Computed values

With SevenNet-0 (machine-learned potential), we obtain for orthorhombic KCNTe in Pbcm (remark: without LO-TO splitting) an ω_max(Γ) of 1937 1/cm.
Calculations on monoclinic C28H20N2O4 in C2/c with HSE06+D3(BJ) (remark: without LO-TO splitting) yield an ω_max(Γ) of 3286 1/cm.